Calculated properties

With HSE, we obtain for Ag₈Ge (I4/mmm) a mean atomic volume of 17.7 A^3/atom. Calculations on Co₂FePtNi₂ (P4mm) with MACE-MPA-0 (machine-learned potential) yield a frequency of the lowest Γ-point optical mode (negative values denote imaginary frequencies) of 79.98 cm⁻¹. Calculations on Ti₂WGe₂ (P4/mbm) with HSEsol yield a mean atomic volume of 15.0 A^3/atom. With SG4, we obtain for ordered GeSe₀.₅S₁.₅ (Pmc2₁) (remark: doubtful: it includes the strain energy of another functional's geometry) an E_form of -0.02 eV per atom.